DFT results

Ta2PdSe4S2 in C2/m by r²SCAN+rVV10 -> S quadrupolar coupling magnitude 10.1 MHz, position of the highest-frequency peak in the sulfur NQR spectrum 5.11 MHz
Nb2CuGa in P4/mmm by r2SCAN -> Cu quadrupolar coupling magnitude 21.7 MHz, position of the highest-frequency peak in the copper NQR spectrum 10.8 MHz, electric field gradient Vzz at Ga -5.77 ×10²¹ V/m², gallium electric field gradient (EFG) asymmetry parameter 0.00, Ga quadrupolar coupling magnitude 23.9 MHz, position of the highest-frequency peak in the gallium NQR spectrum 11.9 MHz
Ba2MgAu4Al3 in P-4m2 by r2SCAN -> Mg quadrupolar coupling magnitude 8.74 MHz, position of the highest-frequency peak in the magnesium NQR spectrum 2.62 MHz
C20H20N2NiO10 in P-1 by r²SCAN+rVV10 -> Ni quadrupolar coupling magnitude 13.0 MHz, position of the highest-frequency peak in the nickel NQR spectrum 6.53 MHz
Na5LuMo4O16 in I4_1/a by r2SCAN -> Mo quadrupolar coupling magnitude 3.99 MHz, position of the highest-frequency peak in the molybdenum NQR spectrum 1.19 MHz
Cs4ZnBi2 in C222_1 by r²SCAN+rVV10 -> Bi quadrupolar coupling magnitude 290 MHz, position of the highest-frequency peak in the bismuth NQR spectrum 47.3 MHz
ScNi3 in P63/mmc by r2SCAN -> Ni quadrupolar coupling magnitude 5.19 MHz, position of the highest-frequency peak in the nickel NQR spectrum 2.95 MHz
La2YbNiPt2Pb3 in Amm2 by r2SCAN -> Ni quadrupolar coupling magnitude 11.3 MHz, position of the highest-frequency peak in the nickel NQR spectrum 5.73 MHz
MgMnV(PO4)2F2 in P1 by r²SCAN+U -> Mn quadrupolar coupling magnitude 22.1 MHz, position of the highest-frequency peak in the manganese NQR spectrum 5.89 MHz, electric field gradient Vzz at V -8.05 ×10²¹ V/m², vanadium electric field gradient (EFG) asymmetry parameter 0.26, V quadrupolar coupling magnitude 10.1 MHz, position of the highest-frequency peak in the vanadium NQR spectrum 2.15 MHz
ScThI6 in P-31m by r²SCAN+rVV10 -> Th quadrupolar coupling magnitude 1405 MHz, position of the highest-frequency peak in the thorium NQR spectrum 421 MHz, electric field gradient Vzz at I -14.7 ×10²¹ V/m², iodine electric field gradient (EFG) asymmetry parameter 0.79, I quadrupolar coupling magnitude 244 MHz, position of the highest-frequency peak in the iodine NQR spectrum 66.9 MHz
Sc3InN2 in P6_3/mmc by r2SCAN -> N quadrupolar coupling magnitude 0.176 MHz, position of the highest-frequency peak in the nitrogen NQR spectrum 0.132 MHz
SrIn6Ga2 in P4/mmm by r2SCAN -> Ga quadrupolar coupling magnitude 2.53 MHz, position of the highest-frequency peak in the gallium NQR spectrum 1.26 MHz
SrCu2Au4 in I4/mmm by r2SCAN -> Cu quadrupolar coupling magnitude 0.882 MHz, position of the highest-frequency peak in the copper NQR spectrum 0.441 MHz
Sr2GaSbAs in P2_1/m by r²SCAN+rVV10 -> Sb quadrupolar coupling magnitude 203 MHz, position of the highest-frequency peak in the antimony NQR spectrum 54.2 MHz, electric field gradient Vzz at As 15.5 ×10²¹ V/m², arsenic electric field gradient (EFG) asymmetry parameter 0.59, As quadrupolar coupling magnitude 116 MHz, position of the highest-frequency peak in the arsenic NQR spectrum 61.4 MHz
Mg3N2 in R-3c by r2SCAN -> N quadrupolar coupling magnitude 0.220 MHz, position of the highest-frequency peak in the nitrogen NQR spectrum 0.165 MHz
BaAu4In2Ga in R-3m by r2SCAN -> In quadrupolar coupling magnitude 109 MHz, position of the highest-frequency peak in the indium NQR spectrum 18.1 MHz, electric field gradient Vzz at Ga 2.58 ×10²¹ V/m², gallium electric field gradient (EFG) asymmetry parameter 0.00, Ga quadrupolar coupling magnitude 10.7 MHz, position of the highest-frequency peak in the gallium NQR spectrum 5.33 MHz